crystal  space group  case  theory  remark  result
α-quartz silicon dioxide  -  pair made of a C-for-O substitution and a S-for-O substitution  r2SCAN  the host may rearrange around C_O–S_O(+2)  binding energy (positive if they attract) (C_O(+2) + S_O(0) → C_O–S_O(+2)) 2.24 eV
diamond cubic Si  Fd-3m  C on Si's site next to interstitial Cu  HSE06  -  binding energy (positive if they attract) (C_Si(0) + Cu_i(+1) → C_Si–Cu_i(+1)) -0.07 eV
3C-silicon carbide  F-43m  pair made of a B-for-Si substitution and a B-for-Si substitution  r2SCAN  -  binding energy (positive if they attract) (B_Si(-1) + B_Si(-1) → B_Si–B_Si(-2)) -0.53 eV
orthorhombic hafnia  Pca21  pair made of a Zr-for-Hf substitution and a Zr-for-Hf substitution  PBE0  -  binding energy (positive if they attract) (Zr_Hf(0) + Zr_Hf(0) → Zr_Hf–Zr_Hf(0)) 0.00 eV; binding energy (positive if they attract) (Zr_Hf(-1) + Zr_Hf(0) → Zr_Hf–Zr_Hf(-1)) 0.14 eV
HfZrO4  Pc  Mg on Hf's site next to Sr on Hf's site, an ordered alloy  r2SCAN  the host may rearrange around Mg_Hf–Sr_Hf(-2)  binding energy (positive if they attract) (Mg_Hf(-2) + Sr_Hf(0) → Mg_Hf–Sr_Hf(-2)) 1.17 eV
monoclinic zirconium dioxide  P21/c  pair made of an Y-for-Zr substitution and an O vacancy  PBE0  -  binding energy (positive if they attract) (Y_Zr(-1) + v_O(+2) → Y_Zr–v_O(+1)) 0.64 eV; binding energy (positive if they attract) (Y_Zr(-1) + v_O(+1) → Y_Zr–v_O(0)) 0.42 eV; binding energy (positive if they attract) (Y_Zr(-1) + v_O(0) → Y_Zr–v_O(-1)) -0.03 eV
bixbyite indium(III) oxide  Ia-3  pair made of a C-for-O substitution and a Si-for-In substitution  HSE06  C_O–Si_In(+4) has rearranged away from the named sites; the host may rearrange around C_O(+4)  binding energy (positive if they attract) (C_O(+4) + Si_In(+1) + e⁻ → C_O–Si_In(+4)) 1.41 eV
α-aluminum oxide  -  pair made of a Mg-for-Al substitution and an Al vacancy  HSE06  Mg_Al–v_Al(+2) can rearrange into a lower defect; the host may rearrange around Mg_Al–v_Al(+2); Mg_Al–v_Al can rearrange into a lower defect; v_Al(+2) can rearrange into a lower defect; the host may rearrange around v_Al(+2); v_Al can rearrange into a lower defect  binding energy (positive if they attract) (Mg_Al(0) + v_Al(+2) → Mg_Al–v_Al(+2)) 0.85 eV